Computed values

[r²SCAN+rVV10] single Ti adatom on Mo(110) with both in-plane lattice constants reduced by 1.5%: nearest-neighbor Mo distance at the saddle point of the minimum-barrier hop = 2.47 Å, saddle-point height over the outermost atom of the clean surface, lowest-energy hopping path = 2.00 Å, net atomic charge from Bader analysis at the saddle of the easiest hop = 0.78 e, magnitude of the adatom's Hirshfeld spin moment at the transition state of the lowest-barrier hop = 1.20 μB